| Formula | Space group | Method | Result |
|---|---|---|---|
| trigonal AcInTeO6 | P-31c | r2SCAN | m_h* (ab plane) 5.6 m₀; hole effective mass along the c axis 3.0 m₀ |
| orthorhombic Sc6BiP4 | Cmcm | r2SCAN | shortest Sc–P bond length 2.55 Å; shortest Sc–Bi bond length 2.97 Å |
| C4H14Al2N2O10P2 | P21/c | r2SCAN+rVV10 | B_0 37 GPa |
| Li3Ca2RuO6 | C2/m | r2SCAN shifted to the HSE06 gap | n(589 nm) nearly ⊥ ab 2.11; RI at 589 nm (vibration direction 11° from a) 2.14; principal refractive index at 589 nm (6° from b) 2.16 |
| tetragonal KRaBiTeO6 | P4/nmm | r2SCAN | m_e* (DOS) 0.83 m₀; N_c at 300 K 1.9e+19 cm⁻³; CB1–CB2 separation 0.00 eV; hole effective mass 0.73 m₀; m_dh* 2.3 m₀; VB effective density of states at 300 K 8.6e+19 cm⁻³ |
| Co3GaSn5 | C2/m | r2SCAN | enthalpy of formation 0.1 eV/atom |
| hexagonal Y3IrAl3Sn2 | P-62m | r2SCAN | intensity reflection coefficient at 450 nm 49 %; intensity reflection coefficient at 550 nm 49 %; intensity reflection coefficient at 633 nm 48 %; intensity reflection coefficient at 650 nm 49 % |
| tetragonal SrCoGa | P4/nmm | r2SCAN+rVV10 | unscreened Drude plasma frequency ħω_p 2.67 eV; minimum unscreened ħω_p over polarizations 2.12 eV; lowest-energy plasmon 11.75 eV; LSPR quality factor −ε′/ε″ (λ = 633 nm) 0.21; solar absorptivity of the opaque material 48 %; daylight transmission at 10 nm thickness 38 % |
| Ag2AlF5 | Cmcm | r2SCAN | valence-band separation E_v1 − E_v2 0.16 eV |
| cubic YScNiZn | F-43m | r2SCAN | Drude plasma frequency 4.31 eV; rms electron group velocity at E_F 4.82 ×10⁵ m/s; resistivity–mean free path product (ρλ) 13.2 ×10⁻¹⁶ Ω m² |
| trigonal TbPuPBr2 | P3m1 | r2SCAN+rVV10 | total DOS at the Fermi energy calculated with SOC 0.42 per eV per atom |
| Nb6NiRu | I4/mmm | r2SCAN | mean atomic volume 17 Å³/atom |